Within GGA-PBE, a substitutional bromine impurity at the sulfur site in Be₄Se₃S (No. 215) (1/4 substitution) is found to have a lattice parameter a of 5.136 angstrom, an average distance from the dopant site to its 4 nearest neighbors of 2.487 angstrom and a relative change in mean atomic volume of 1.874 %.